DFT-PBE predicts that Tl9Sb2AsS9 (#156) has an energy of mixing ΔE_mix (reference states: Tl3AsS3 and Tl3SbS3, both in space group R3m) of 1.006 meV/atom.